Calculated properties

Ir (iridium) (Fm-3m, no. 225), adsorbed H* on the (111) facet, (332) vicinal, no reconstruction, step B (close-packed, triangular microfacet), 12.5 Å terraces, 1 H/8.1 Å of step
functional: RPBE on rescaled PBEsol geometries
remark: the same calculation in r2SCAN+rVV10 missed its lab check; a single point with large forces left, so relaxing it would change the energy
binding energy to the step (from its best terrace site to its best step site, positive if it gathers at steps): 0.08 eV
change in the step energy per length (on moving the H from the terrace to the step): -10 meV/Å
log10 of the ratio of its best step site's occupancy to its best terrace site's (dilute Boltzmann estimate at 25 °C): 1.4
log10 of the ratio of its best step site's occupancy to its best terrace site's (dilute Boltzmann estimate at 200 °C): 0.9
log10 of the ratio of its best step site's occupancy to its best terrace site's (dilute Boltzmann estimate at 400 °C): 0.6

Cu (Fm-3m), adsorbed atomic I on the (111) surface, unreconstructed, with the A step (close-packed, with a square microfacet), on the vicinal (557) surface with terraces 12.4 Å wide, one I per 7.6 Å of step
functional: PBEsol
remark: the same calculation in r2SCAN+rVV10 missed its lab check
binding energy to the step (from its best terrace site to its best step site, positive if it gathers at steps): 0.23 eV
change in the step energy per length (on moving the I from the terrace to the step): -30 meV/Å
log10 of the ratio of its best step site's occupancy to its best terrace site's (dilute Boltzmann estimate at 25 °C): 3.9
log10 of the ratio of its best step site's occupancy to its best terrace site's (dilute Boltzmann estimate at 200 °C): 2.4
log10 of the ratio of its best step site's occupancy to its best terrace site's (dilute Boltzmann estimate at 400 °C): 1.7

Rh (rhodium) (Fm-3m, no. 225), In solute atom at the (111) surface, (332) vicinal, no reconstruction, step B (close-packed, triangular microfacet), 12.3 Å terraces, 1 In/8.0 Å of step
functional: PBEsol
remark: the same calculation in r2SCAN+rVV10 missed its lab check
binding energy to the step (from its best terrace site to its best step site, positive if it gathers at steps): 0.36 eV
change in the step energy per length (on moving the In from the terrace to the step): -45 meV/Å
log10 of the ratio of its best step site's occupancy to its best terrace site's (dilute Boltzmann estimate at 25 °C): 6.1
log10 of the ratio of its best step site's occupancy to its best terrace site's (dilute Boltzmann estimate at 200 °C): 3.8
log10 of the ratio of its best step site's occupancy to its best terrace site's (dilute Boltzmann estimate at 400 °C): 2.7